DFT results

| Crystal | Symmetry | System | measured | Functional | Remark | E_vac − E_F [eV] |
|---|---|---|---|---|---|---|
| RuCo2Ni3Al6(100) surface | P2/m | film 18.1 angstroms in thickness | - | MS-PBEl | doubtful | 4.7 |
| RuO2(100) surface | C2/m | film 20.7 angstroms in thickness | RuO2 (P42/mnm): work function = 5.1 eV | vdW-DF-cx | - | 5.7 |
| TaMoO4(100) surface | I4_1md | film 6.9 angstroms in thickness | - | r²SCAN | - | 4.9 |
| Ca2Pd6Sn(0001) surface | P-3m1 | film 6.0 angstroms in thickness | - | TM | - | 4.4 |